LDA predicts that SrP (P6$_3$/mmc) (optimized from the NiAs prototype) (remark: doubtful: it includes the strain energy of another functional's geometry) has a formation energy of -0.6 eV/atom.

PET-MAD-S 1.6+D3(BJ) (machine-learned potential) predicts that Sn$_2$HgCdAg$_4$S$_4$Se$_4$ (P1) has a volume of 26 Å³/atom.

vdW-DF predicts that GeMg$_4$O$_5$ (I4/mmm) (at 10 GPa) has a calculated band gap of 0.0 eV.

HSE06 gives KS3 (C2) (remark: doubtful: it includes the strain energy of another functional's geometry) a formation energy of -0.5 eV/atom.